First-principles data

According to DFT-r2SCAN, Pt2Cu2Al (I4/mmm, tetragonal) has a frequency of the lowest Γ-point optical mode (negative values denote imaginary frequencies) of 76.61 cm⁻¹.